Relaxed structures from a DFT study of interstitial O near the interface of amorphous HfO2 on amorphous InGa3Zn2O8

They can include metastable forms and reference structures, such as a clean host or a free molecule. Learned potentials proposed many of the starting structures, and made any amorphous part.

A periodic cell (Ga30Hf40In10O161Zn20, charge +1, net moment 1 μB), relaxed in r2SCAN:
261
Lattice="11 0 0 0 11 0 0 0 25.96" pbc="T T T"
O 6.226 8.447 0.009
Ga 0.86 4.85 0.146
O 7.894 1.857 0.408
O 0.646 1.397 0.473
Ga 1.784 9.398 0.553
O 4.33 0.016 0.689
O 4.489 5.768 0.748
O 10.269 5.866 0.942
O 0.393 8.186 0.891
O 3.408 8.479 0.906
Zn 4.807 1.919 0.993
O 7.774 9.991 1.224
In 9.857 2.54 1.256
O 1.809 5.535 1.644
O 7.168 5.864 1.682
Zn 7.062 7.987 1.735
In 9.831 9.784 1.802
Zn 7.307 0.74 1.921
Zn 5.654 4.628 2.048
O 1.091 10.401 1.978
Ga 4.493 9.779 2.095
Ga 1.454 1.309 2.189
O 3.179 2.063 2.212
O 6.079 2.706 2.278
Ga 0.503 6.795 2.257
In 3.454 6.788 2.444
O 8.953 7.785 2.37
O 9.375 0.852 2.484
O 0.626 3.078 2.48
Ga 8.867 5.677 2.55
O 8.909 3.792 2.65
Zn 2.624 3.877 2.74
O 5.231 8.092 2.857
O 5.822 0.036 3.045
O 1.721 7.864 3.151
O 4.217 4.957 3.408
O 3.381 10.195 3.512
Zn 7.479 2.966 3.609
O 10.578 5.866 3.579
Zn 4.111 1.06 3.702
Ga 1.539 9.669 3.743
Ga 0.154 4.143 3.956
O 10.313 9.628 3.985
O 1.18 0.764 4.101
O 8.15 6.059 4.326
In 10.088 0.791 4.512
In 9.05 7.96 4.511
O 1.892 4.346 4.619
Ga 6.744 10.614 4.569
Ga 5.419 7.849 4.718
O 7.071 8.849 4.776
O 3.485 6.962 4.901
O 8.038 0.924 4.983
O 10.257 2.974 5.061
O 6.67 3.511 5.223
Ga 3.475 5.108 5.197
O 3.694 1.982 5.285
Ga 7.215 5.192 5.594
O 1.634 9.35 5.613
O 5.846 6.391 5.737
O 5.867 0.271 6.043
In 1.914 1.249 6.027
Zn 5.05 2.915 6.202
Ga 2.771 8.066 6.165
O 4.588 8.707 6.404
O 9.743 7.908 6.475
O 10.804 0.33 6.576
Zn 0.012 9.331 6.675
Ga 7.466 1.166 6.782
Ga 10.447 3.393 6.826
O 4.053 4.53 6.879
Ga 4.738 10.398 7.158
O 1.058 2.644 7.339
O 10.537 5.143 7.312
O 7.934 5.216 7.319
O 3.032 0.036 7.425
Zn 5.664 7.24 7.419
O 6.286 2.338 7.634
O 9.069 2.323 7.585
Ga 9.136 6.623 7.636
O 2.045 7.434 7.731
O 8.284 10.782 7.814
Ga 9.919 0.627 8.216
O 7.405 7.663 8.234
Zn 0.957 5.867 8.261
In 7.694 3.625 8.697
O 0.397 9.811 8.668
O 5.748 10.446 8.699
Ga 4.205 4.665 8.802
O 4.562 6.661 8.904
Ga 7.466 9.426 8.861
Ga 2.19 10.328 8.907
Zn 1.787 2.623 9.03
Zn 5.458 1.577 9.227
O 3.801 2.835 9.18
O 10.212 6.894 9.228
Ga 2.867 7.384 9.46
O 6.007 4.619 9.624
O 2.395 5.442 9.59
O 3.464 9.18 9.593
O 1.965 0.759 9.994
O 9.917 1.014 10.043
Ga 10.736 8.67 10.011
O 7.169 2.038 10.105
O 8.965 9.327 10.118
In 6.337 6.643 10.189
O 8.871 4.148 10.455
O 6.449 8.823 10.484
O 1.359 7.816 10.605
Ga 4.909 9.911 10.599
Ga 9.572 5.858 10.69
O 4.865 0.743 10.842
O 1.191 3.128 10.775
Ga 8.321 0.919 11.02
Zn 0.491 0.412 11.14
O 8.161 6.851 11.195
In 3.281 2.015 11.256
Ga 1.867 4.811 11.416
Zn 7.234 3.479 11.57
O 3.574 4.05 11.69
O 10.993 5.296 11.684
Ga 7.99 8.799 11.673
O 5.065 6.738 11.87
O 0.075 9.574 11.851
In 10.288 3.129 12.026
O 7.716 10.656 12.206
O 4.615 9.481 12.38
O 8.338 2.093 12.498
Ga 4.747 5.101 12.542
Ga 1.133 8.017 12.493
O 10.958 1.265 12.798
O 2.116 6.3 12.821
O 2.792 0.896 12.927
O 6.263 4.182 12.973
Zn 5.707 8.089 13.164
O 1.278 3.679 13.337
O 10.589 7.375 13.397
O 7.606 8.224 13.367
Zn 10.361 10.39 13.46
Zn 3.444 10.195 13.637
O 9.701 4.18 13.806
Hf 0.257 5.486 13.88
O 2.127 8.614 14.02
Hf 7.397 0.792 14.085
Hf 1.53 1.887 14.116
O 4.315 5.247 14.385
Zn 8.948 7.421 14.548
O 5.708 2.023 14.675
Hf 3.179 6.915 14.713
O 8.915 10.652 14.719
O 4.921 7.958 14.919
Hf 5.763 4.012 15.044
O 0.555 10.818 15.023
O 6.112 10.602 15.241
O 8.436 2.113 15.325
O 1.669 5.654 15.369
O 2.997 2.403 15.484
O 3.297 10.55 15.53
O 7.355 5.042 15.601
O 10.081 5.921 15.613
O 0.336 2.223 15.733
Hf 9.158 4.046 15.824
Hf 9.926 0.834 16.09
Hf 4.587 0.98 16.093
O 7.951 7.87 16.13
Hf 1.549 9.459 16.162
Hf 6.165 8.85 16.414
O 2.707 7.683 16.583
O 10.993 8.087 16.673
O 5.398 3.935 17.015
Hf 1.82 2.982 17.14
O 10.968 4.115 17.068
Hf 0.695 6.194 17.092
O 5.481 7.165 17.514
O 10.157 10.36 17.462
O 5.938 1.198 17.576
O 8.448 4.247 17.727
Hf 9.136 8.478 17.718
Hf 6.862 5.604 17.795
O 9.511 1.818 17.854
O 3.489 1.861 17.871
O 4.944 9.696 17.902
O 7.501 9.698 17.852
O 2.136 10.08 17.892
O 2.196 4.806 18.006
Hf 3.69 8.061 18.43
O 1.037 1.763 18.532
O 8.248 6.83 18.655
Hf 5.265 2.825 18.786
Hf 10.07 3.627 18.908
O 10.76 5.741 18.91
O 1.659 7.483 18.958
Hf 10.081 0.401 19.22
Hf 6.404 10.931 19.179
Hf 2.678 0.486 19.306
O 6.108 4.727 19.419
O 10.137 8.413 19.511
O 3.849 6.433 19.65
O 6.912 2.069 19.763
Hf 1.788 5.593 19.92
O 4.626 0.923 19.966
O 3.261 9.407 20.075
O 8.365 10.777 20.065
O 0.773 10.778 20.171
O 0.741 3.871 20.33
O 8.883 4.521 20.286
O 9.876 2.055 20.419
O 4.175 3.436 20.416
Hf 9.474 6.493 20.448
Hf 0.971 8.756 20.494
O 6.123 9.722 20.862
O 2.362 1.575 21.116
Hf 7.577 3.271 21.23
Hf 4.739 5.32 21.173
O 0.42 6.768 21.256
O 8.012 7.626 21.279
Hf 0.554 2.239 21.525
O 2.669 5.584 21.738
Hf 8.076 9.57 21.715
Hf 4.371 9.046 21.865
O 10.296 9.367 21.878
Hf 4.188 2.01 21.991
O 6.631 4.911 21.973
O 5.255 7.17 22.013
O 2.287 8.431 22.124
O 6.206 2.169 22.479
O 9.149 5.756 22.522
O 4.266 10.97 22.526
O 8.721 2.779 22.824
O 4.234 3.967 22.894
Hf 7.213 6.67 22.961
O 0.519 3.419 23.127
Hf 1.636 6.761 23.065
O 0.415 0.9 23.224
O 8.67 10.66 23.347
O 7.07 8.722 23.391
Hf 10.646 10.105 23.671
Hf 9.699 4.305 23.779
O 3.168 1.713 24.003
O 0.408 8.21 24.003
O 4.22 8.935 24.021
Hf 7.084 2.231 24.331
O 3.076 6.351 24.417
O 0.285 5.776 24.478
O 5.765 5.975 24.473
Hf 3.958 10.88 24.569
O 6.093 0.341 24.692
Hf 1.27 2.114 24.689
O 7.977 4.041 24.831
Hf 4.122 4.476 24.775
O 8.386 6.792 24.775
Hf 7.504 9.921 25.049
O 1.933 10.397 24.997
O 8.541 1.032 25.3
O 5.404 3.026 25.406
Hf 10.181 7.352 25.369
Hf 4.605 7.465 25.351
O 9.594 9.402 25.405
O 10.631 3.494 25.528
O 2.307 3.8 25.459
Zn 7.232 5.508 25.784

A periodic cell (Ga30Hf40In10O161Zn20, charge +2), relaxed in r2SCAN:
261
Lattice="11 0 0 0 11 0 0 0 25.96" pbc="T T T"
O 6.244 8.436 0.009
Ga 0.863 4.848 0.149
O 7.903 1.849 0.4
O 0.651 1.398 0.478
Ga 1.785 9.394 0.556
O 4.335 0.017 0.686
O 4.499 5.76 0.747
O 10.268 5.863 0.949
O 0.392 8.184 0.896
O 3.414 8.477 0.903
Zn 4.793 1.925 0.995
O 7.74 10.006 1.24
In 9.865 2.539 1.264
O 1.817 5.534 1.643
O 7.173 5.865 1.678
Zn 7.068 7.992 1.733
In 9.828 9.791 1.799
Zn 7.269 0.767 1.909
O 1.094 10.401 1.976
Zn 5.673 4.618 2.064
Ga 4.492 9.779 2.094
Ga 1.459 1.308 2.194
O 3.187 2.065 2.22
O 6.117 2.681 2.279
Ga 0.514 6.792 2.259
In 3.465 6.787 2.448
O 8.936 7.796 2.36
O 9.362 0.849 2.479
O 0.63 3.081 2.486
O 8.896 3.785 2.646
Ga 8.873 5.669 2.552
Zn 2.627 3.881 2.738
O 5.24 8.096 2.85
O 5.816 0.042 3.047
O 1.73 7.865 3.146
O 4.233 4.947 3.402
O 3.381 10.193 3.51
O 10.58 5.868 3.577
Zn 4.104 1.051 3.717
Zn 7.515 2.925 3.655
Ga 1.537 9.667 3.742
Ga 0.167 4.148 3.967
O 10.311 9.626 3.973
O 1.18 0.764 4.099
O 8.148 6.062 4.317
In 10.089 0.787 4.513
In 9.05 7.961 4.513
O 1.908 4.356 4.612
Ga 6.747 10.625 4.569
Ga 5.425 7.861 4.717
O 7.078 8.861 4.767
O 3.492 6.965 4.888
O 8.03 0.958 4.967
O 10.254 2.979 5.059
O 6.652 3.522 5.22
Ga 3.493 5.114 5.198
O 3.687 1.979 5.295
Ga 7.214 5.198 5.591
O 1.633 9.35 5.608
O 5.849 6.401 5.732
O 5.869 0.278 6.04
In 1.905 1.233 6.037
Zn 5.043 2.914 6.21
Ga 2.776 8.068 6.159
O 4.591 8.711 6.394
O 9.745 7.907 6.472
O 10.801 0.325 6.567
Zn 0.019 9.322 6.684
Ga 7.47 1.169 6.787
Ga 10.442 3.395 6.828
O 4.06 4.535 6.877
Ga 4.743 10.398 7.159
O 1.049 2.636 7.339
O 10.537 5.145 7.31
O 7.935 5.216 7.313
O 3.034 0.031 7.425
Zn 5.666 7.242 7.42
O 6.283 2.341 7.635
O 9.064 2.321 7.581
Ga 9.134 6.626 7.637
O 2.047 7.44 7.725
O 8.289 10.779 7.803
Ga 9.923 0.623 8.214
O 7.407 7.663 8.235
Zn 0.956 5.874 8.258
In 7.695 3.631 8.697
O 0.397 9.819 8.668
O 5.757 10.446 8.694
Ga 4.207 4.671 8.805
O 4.564 6.663 8.903
Ga 7.464 9.428 8.861
Ga 2.194 10.331 8.914
Zn 1.787 2.631 9.028
Zn 5.462 1.576 9.226
O 3.797 2.844 9.175
O 10.21 6.899 9.227
Ga 2.868 7.39 9.457
O 6.011 4.621 9.628
O 2.393 5.45 9.587
O 3.47 9.183 9.593
O 1.962 0.765 9.994
O 9.918 1.018 10.04
Ga 10.733 8.675 10.01
O 7.172 2.041 10.103
O 8.962 9.335 10.119
In 6.338 6.648 10.192
O 8.87 4.154 10.456
O 6.447 8.827 10.488
O 1.358 7.823 10.603
Ga 4.906 9.912 10.618
Ga 9.571 5.865 10.691
O 4.858 0.746 10.829
O 1.189 3.134 10.774
Ga 8.323 0.917 11.015
Zn 0.489 0.413 11.139
O 8.164 6.859 11.203
In 3.282 2.017 11.252
Ga 1.867 4.82 11.406
Zn 7.233 3.48 11.567
O 3.569 4.051 11.686
O 10.993 5.299 11.683
Ga 7.988 8.803 11.676
O 5.077 6.728 11.877
O 0.073 9.577 11.852
In 10.29 3.13 12.019
O 7.712 10.662 12.207
O 4.601 9.459 12.385
O 8.341 2.095 12.494
Ga 4.75 5.091 12.538
Ga 1.132 8.023 12.491
O 10.961 1.267 12.8
O 2.112 6.305 12.819
O 2.801 0.899 12.93
O 6.26 4.165 12.979
Zn 5.707 8.085 13.17
O 1.277 3.68 13.34
O 10.584 7.377 13.398
O 7.609 8.239 13.378
Zn 10.355 10.392 13.457
Zn 3.449 10.2 13.634
O 9.701 4.179 13.806
Hf 0.256 5.485 13.875
O 2.122 8.614 14.027
Hf 7.396 0.794 14.082
Hf 1.534 1.89 14.113
O 4.307 5.241 14.381
Zn 8.947 7.424 14.546
O 5.709 2.019 14.684
Hf 3.175 6.911 14.707
O 8.91 10.654 14.72
O 4.922 7.948 14.928
Hf 5.749 4.009 15.045
O 0.545 10.807 15.024
O 6.109 10.601 15.241
O 8.441 2.117 15.322
O 1.664 5.653 15.365
O 3.006 2.405 15.486
O 3.291 10.548 15.524
O 7.341 5.047 15.603
O 10.072 5.93 15.609
O 0.355 2.205 15.744
Hf 9.142 4.053 15.815
Hf 9.925 0.832 16.088
Hf 4.587 0.974 16.095
O 7.949 7.862 16.132
Hf 1.544 9.453 16.155
Hf 6.162 8.853 16.404
O 2.7 7.676 16.582
O 10.989 8.086 16.679
O 5.394 3.941 17.023
Hf 1.82 2.975 17.137
O 10.96 4.114 17.056
Hf 0.691 6.192 17.084
O 5.474 7.176 17.531
O 10.15 10.36 17.465
O 5.941 1.203 17.578
O 8.441 4.249 17.728
Hf 9.136 8.476 17.721
Hf 6.857 5.61 17.791
O 9.511 1.819 17.854
O 3.487 1.856 17.873
O 4.936 9.712 17.885
O 7.495 9.691 17.854
O 2.147 10.061 17.894
O 2.19 4.802 18.005
Hf 3.682 8.078 18.418
O 1.035 1.758 18.537
O 8.248 6.828 18.657
Hf 5.26 2.827 18.784
Hf 10.064 3.627 18.899
O 10.763 5.737 18.91
O 1.662 7.479 18.968
Hf 10.084 0.405 19.218
Hf 6.406 10.934 19.177
Hf 2.675 0.481 19.303
O 6.096 4.737 19.422
O 10.137 8.407 19.517
O 3.847 6.429 19.645
O 6.909 2.07 19.766
Hf 1.785 5.581 19.913
O 4.623 0.921 19.97
O 3.268 9.401 20.08
O 8.367 10.776 20.061
O 0.774 10.772 20.169
O 0.739 3.868 20.333
O 8.88 4.52 20.282
O 9.867 2.057 20.423
O 4.166 3.435 20.413
Hf 9.477 6.488 20.447
Hf 0.971 8.753 20.498
O 6.126 9.72 20.86
O 2.357 1.569 21.118
Hf 7.59 3.261 21.231
Hf 4.753 5.313 21.166
O 0.424 6.76 21.263
O 8.018 7.622 21.281
Hf 0.55 2.236 21.525
O 2.687 5.594 21.734
Hf 8.08 9.567 21.708
Hf 4.379 9.044 21.863
O 10.301 9.366 21.883
Hf 4.184 2 21.981
O 6.638 4.902 21.975
O 5.261 7.165 22.007
O 2.288 8.431 22.132
O 6.2 2.173 22.479
O 9.149 5.744 22.521
O 4.269 10.966 22.526
O 8.717 2.772 22.837
O 4.231 3.972 22.89
Hf 7.215 6.665 22.956
O 0.517 3.418 23.129
Hf 1.631 6.766 23.07
O 0.412 0.898 23.228
O 8.669 10.653 23.346
O 7.066 8.721 23.388
Hf 10.644 10.104 23.676
Hf 9.701 4.302 23.786
O 3.167 1.712 24.001
O 0.405 8.209 24.013
O 4.229 8.933 24.024
Hf 7.079 2.229 24.325
O 3.077 6.351 24.421
O 0.284 5.776 24.484
O 5.765 5.974 24.469
Hf 3.952 10.879 24.568
O 6.093 0.342 24.689
Hf 1.271 2.112 24.689
O 7.976 4.033 24.842
Hf 4.12 4.476 24.78
O 8.388 6.784 24.77
Hf 7.499 9.921 25.034
O 1.932 10.395 24.999
O 8.542 1.028 25.294
Hf 4.604 7.462 25.35
O 5.401 3.025 25.412
Hf 10.178 7.349 25.378
O 9.582 9.403 25.422
O 10.633 3.492 25.533
O 2.309 3.799 25.459
Zn 7.227 5.506 25.779

A periodic cell (Ga30Hf40In10O161Zn20, charge +2), relaxed in r2SCAN:
261
Lattice="11 0 0 0 11 0 0 0 25.96" pbc="T T T"
O 6.232 8.452 0.016
Ga 0.851 4.813 0.177
O 0.761 1.301 0.342
Ga 1.782 9.376 0.543
O 4.264 -0.001 0.66
O 4.506 5.744 0.761
In 9.867 2.156 0.899
O 10.285 5.859 0.946
O 0.411 8.151 0.89
O 3.409 8.454 0.906
Zn 4.757 1.884 0.966
O 7.725 9.931 1.313
O 8.494 3.641 1.494
Zn 7.303 0.828 1.681
O 1.824 5.483 1.674
O 7.166 5.928 1.741
Zn 7.04 8.01 1.766
In 9.815 9.745 1.819
O 1.06 10.395 1.96
Zn 5.702 4.612 2.058
Ga 4.479 9.778 2.075
Ga 1.437 1.308 2.158
O 3.166 2.065 2.201
O 6.18 2.625 2.167
Ga 0.503 6.754 2.26
O 9.31 0.833 2.445
O 0.473 2.978 2.369
O 8.974 7.786 2.442
In 3.458 6.783 2.452
Ga 8.841 5.809 2.648
Zn 2.687 3.882 2.686
O 8.651 3.835 2.875
O 5.212 8.101 2.868
O 5.778 0.08 2.974
O 1.688 7.846 3.158
O 4.27 4.94 3.402
O 10.575 5.747 3.538
O 3.352 10.172 3.489
Zn 4.035 1.018 3.721
Ga 1.512 9.664 3.735
Zn 7.285 2.646 3.778
Ga 0.211 4.049 3.887
O 10.286 9.672 3.991
O 1.174 0.772 4.08
O 8.187 6.132 4.426
In 10.074 0.821 4.479
O 1.933 4.275 4.533
Ga 6.689 10.649 4.489
In 9.004 8.063 4.593
Ga 5.389 7.871 4.727
O 7.036 8.899 4.759
O 7.974 1.005 4.915
O 3.448 6.935 4.883
O 10.241 2.973 5.026
O 6.555 3.564 5.233
Ga 3.486 5.085 5.178
O 3.669 1.959 5.297
Ga 7.186 5.211 5.604
O 1.619 9.349 5.599
O 5.82 6.412 5.735
O 5.851 0.267 6.006
In 1.879 1.23 6.037
Ga 2.741 8.048 6.151
Zn 4.979 2.91 6.266
O 4.555 8.708 6.375
O 10.78 0.339 6.548
O 9.739 7.942 6.518
Zn 0.031 9.341 6.711
Ga 7.432 1.142 6.782
Ga 10.419 3.408 6.8
O 4.003 4.54 6.881
Ga 4.724 10.396 7.14
O 1.024 2.648 7.326
O 7.918 5.211 7.319
O 10.523 5.156 7.288
O 3.018 0.029 7.421
Zn 5.637 7.247 7.427
O 9.04 2.327 7.55
O 6.264 2.325 7.628
Ga 9.119 6.622 7.639
O 2.018 7.446 7.726
O 8.283 10.772 7.773
Ga 9.904 0.642 8.198
O 7.386 7.662 8.226
Zn 0.929 5.875 8.269
In 7.673 3.623 8.697
O 0.391 9.833 8.673
O 5.752 10.44 8.661
Ga 4.176 4.676 8.816
O 4.539 6.668 8.906
Ga 7.447 9.428 8.851
Ga 2.191 10.34 8.923
Zn 1.761 2.644 9.021
Zn 5.444 1.562 9.223
O 3.773 2.846 9.162
O 10.197 6.896 9.227
Ga 2.845 7.396 9.457
O 5.988 4.625 9.615
O 2.371 5.455 9.589
O 3.46 9.184 9.595
O 1.944 0.778 9.991
O 9.899 1.025 10.025
Ga 10.717 8.683 10.009
O 7.157 2.042 10.099
O 8.945 9.341 10.109
In 6.323 6.648 10.191
O 8.854 4.158 10.451
O 6.432 8.833 10.482
O 1.34 7.832 10.601
Ga 4.888 9.904 10.637
Ga 9.554 5.868 10.693
O 4.835 0.734 10.82
O 1.165 3.143 10.768
Ga 8.309 0.922 11.012
Zn 0.468 0.425 11.133
In 3.272 2.019 11.242
O 8.148 6.866 11.196
Ga 1.851 4.821 11.415
Zn 7.226 3.479 11.567
O 3.559 4.055 11.671
O 10.977 5.309 11.686
Ga 7.972 8.809 11.674
O 0.059 9.588 11.847
O 5.071 6.728 11.879
In 10.28 3.138 12.022
O 7.701 10.668 12.205
O 4.585 9.446 12.397
O 8.339 2.098 12.492
Ga 4.737 5.091 12.535
Ga 1.124 8.034 12.491
O 10.963 1.277 12.801
O 2.103 6.316 12.815
O 2.804 0.916 12.935
O 6.246 4.161 12.974
Zn 5.703 8.08 13.18
O 1.278 3.696 13.334
O 10.579 7.393 13.401
O 7.603 8.25 13.38
Zn 10.357 10.401 13.461
Zn 3.447 10.214 13.64
O 9.699 4.186 13.806
Hf 0.249 5.501 13.875
O 2.116 8.624 14.029
Hf 7.398 0.8 14.085
Hf 1.536 1.908 14.114
O 4.3 5.247 14.377
Zn 8.94 7.441 14.55
O 5.712 2.024 14.689
Hf 3.171 6.921 14.706
O 8.91 10.661 14.725
O 4.921 7.953 14.939
Hf 5.744 4.016 15.042
O 0.543 10.813 15.028
O 6.112 10.607 15.248
O 8.446 2.124 15.323
O 1.661 5.665 15.361
O 3.007 2.416 15.494
O 3.295 10.558 15.531
O 7.337 5.055 15.591
O 10.07 5.939 15.61
O 0.362 2.21 15.749
Hf 9.137 4.066 15.81
Hf 9.928 0.841 16.093
Hf 4.593 0.983 16.103
O 7.948 7.864 16.148
Hf 1.544 9.46 16.155
Hf 6.166 8.864 16.413
O 2.696 7.681 16.582
O 10.987 8.096 16.685
O 5.401 3.943 17.02
Hf 1.823 2.982 17.147
O 10.963 4.121 17.058
Hf 0.69 6.2 17.082
O 5.467 7.182 17.526
O 10.145 10.369 17.473
O 5.95 1.2 17.589
O 8.438 4.266 17.722
Hf 9.139 8.483 17.733
Hf 6.856 5.629 17.788
O 9.512 1.825 17.859
O 3.497 1.865 17.883
O 4.941 9.715 17.9
O 7.5 9.699 17.869
O 2.146 10.07 17.895
O 2.196 4.818 18.003
Hf 3.682 8.083 18.416
O 1.042 1.757 18.545
O 8.241 6.843 18.676
Hf 5.28 2.834 18.782
Hf 10.055 3.643 18.893
O 10.757 5.756 18.906
O 1.664 7.493 18.974
Hf 10.08 0.408 19.225
Hf 6.419 10.934 19.198
Hf 2.685 0.482 19.305
O 6.085 4.765 19.41
O 10.145 8.426 19.531
O 3.858 6.459 19.667
O 6.926 2.084 19.769
Hf 1.79 5.597 19.912
O 4.642 0.919 19.977
O 3.264 9.408 20.079
O 8.372 10.787 20.093
O 0.776 10.786 20.181
O 0.744 3.875 20.3
O 8.877 4.528 20.282
O 9.856 2.073 20.422
O 4.197 3.43 20.417
Hf 9.473 6.5 20.45
Hf 0.976 8.761 20.505
O 6.144 9.722 20.894
O 2.382 1.581 21.111
Hf 4.777 5.308 21.162
Hf 7.63 3.236 21.254
O 0.425 6.767 21.264
O 8.052 7.659 21.319
Hf 0.568 2.243 21.483
O 2.693 5.578 21.73
Hf 4.385 9.018 21.847
Hf 8.101 9.606 21.777
O 10.286 9.424 21.914
Hf 4.226 1.983 21.965
O 6.665 4.883 21.978
O 5.304 7.151 22.026
O 2.296 8.414 22.131
O 6.242 2.119 22.48
O 9.156 5.736 22.52
O 4.238 10.935 22.499
O 8.753 2.743 22.868
O 4.27 3.958 22.89
Hf 7.239 6.662 22.971
O 0.547 3.453 23.067
Hf 1.645 6.745 23.067
O 0.442 0.918 23.209
O 8.678 10.737 23.44
O 7.157 8.717 23.458
Hf 10.676 10.128 23.709
Hf 9.708 4.301 23.785
O 3.22 1.703 23.986
O 0.372 8.189 23.974
O 4.269 8.893 23.999
Hf 7.097 2.181 24.355
O 3.112 6.334 24.403
O 0.31 5.761 24.499
O 5.81 5.949 24.509
Hf 3.944 10.828 24.533
Hf 1.344 2.171 24.598
O 6.058 0.297 24.666
Hf 4.169 4.474 24.771
O 8.418 6.71 24.793
O 8.005 3.957 24.886
O 1.929 10.279 24.929
Hf 7.511 9.949 25.107
O 5.448 2.991 25.413
Hf 10.198 7.338 25.367
Hf 4.629 7.441 25.354
O 10.701 3.449 25.459
O 2.35 3.816 25.465
O 9.609 9.424 25.469
O 8.207 1.178 25.801
Zn 7.303 5.447 25.848
